First-principles data

## yttrium heptatantalate [P$\bar{6}$c2, No. 188]
MPB, on r2SCAN with the gap of HSE06 results
smallest centre-to-centre separation of a waveguide pair at λ = 450 nm: 641 nm

## tribarium tungstate [Fm$\bar{3}$m, No. 225], gap: G0W0, wavelength: 450, height: 90
MPB, on r2SCAN with the gap of G0W0@r2SCAN results
smallest centre-to-centre separation of a waveguide pair at λ = 450 nm: 786 nm

## Sr5Ta4O15 [P-3m1]
MPB, on r2SCAN with the gap of HSE06 results
smallest centre-to-centre separation of a waveguide pair at λ = 450 nm: 751 nm

## wolframite-type ScTaO4 [P2/c]
MPB, on r2SCAN+rVV10 with the gap of HSE06 results
smallest centre-to-centre separation of a waveguide pair at λ = 450 nm: 694 nm